lanthanum copper oxide La6Cu6O17 (space group P312), at 300 K
functional: DFT-r2SCAN
remark: metallic, and in good metals electrons carry most of the heat; the lattice part leaves out scattering by electrons, so may be too high
lattice thermal conductivity (a): 1.7 W/(m K)
lattice thermal conductivity (b): 1.7 W/(m K)
lattice thermal conductivity (c): 1.7 W/(m K)

ordered Ba0.5Sr0.5Si2 (space group Pnma), at 300 K
functional: DFT-r2SCAN
lattice thermal conductivity (a): 0.93 W/(m K)
lattice thermal conductivity (b): 1.2 W/(m K)
lattice thermal conductivity (c): 0.91 W/(m K)

magnesium cobalt chromium sulfide Mg2Co3CrS8 (space group R-3m), at 300 K
functional: DFT-r2SCAN
lattice thermal conductivity: 20 W/(m K)
isotopically pure lattice thermal conductivity: 20 W/(m K)
lattice thermal conductivity in 100 nm grains: 9.1 W/(m K)
lattice thermal diffusivity: 9.6 mm²/s
isochoric heat capacity: 2.08 MJ/(m³ K)
heat capacity weighted anharmonic linewidth percent of frequency: 0.46

magnesite (magnesium carbonate), at 600 K
functional: DFT-r2SCAN
lattice thermal conductivity: 8.1 W/(m K)
isotopically pure lattice thermal conductivity: 8.2 W/(m K)
lattice thermal conductivity in 100 nm grains: 7.1 W/(m K)
lattice thermal diffusivity: 2.2 mm²/s
isochoric heat capacity: 3.64 MJ/(m³ K)
heat capacity weighted anharmonic linewidth percent of frequency: 2.5

Zn3B7O13F boracite, at 300 K
functional: DFT-r2SCAN
lattice thermal conductivity: 5.4 W/(m K)
isotopically pure lattice thermal conductivity: 5.5 W/(m K)
lattice thermal conductivity in 100 nm grains: 3.4 W/(m K)
lattice thermal diffusivity: 2.2 mm²/s
isochoric heat capacity: 2.47 MJ/(m³ K)
heat capacity weighted anharmonic linewidth percent of frequency: 1.6

BaCr(AsO4)2 (space group C2/m), at 600 K
functional: r²SCAN+U
lattice thermal conductivity: 1.5 W/(m K)
isotopically pure lattice thermal conductivity: 1.5 W/(m K)
lattice thermal conductivity in 100 nm grains: 1.4 W/(m K)
lattice thermal diffusivity: 0.57 mm²/s
isochoric heat capacity: 2.66 MJ/(m³ K)
heat capacity weighted anharmonic linewidth percent of frequency: 7.4

ordered MoSe0.5S1.5 (space group P3m1), at 600 K
functional: r²SCAN+rVV10
lattice thermal conductivity: 27 W/(m K)
isotopically pure lattice thermal conductivity: 29 W/(m K)
lattice thermal conductivity in 100 nm grains: 15 W/(m K)
lattice thermal diffusivity: 13 mm²/s
isochoric heat capacity: 2.13 MJ/(m³ K)
heat capacity weighted anharmonic linewidth percent of frequency: 0.51

hafnium zirconium nitride Hf2ZrN4 (space group Cmcm), at 600 K
functional: DFT-r2SCAN
lattice thermal conductivity (a): 8.9 W/(m K)
lattice thermal conductivity (b): 4.6 W/(m K)
lattice thermal conductivity (c): 4.0 W/(m K)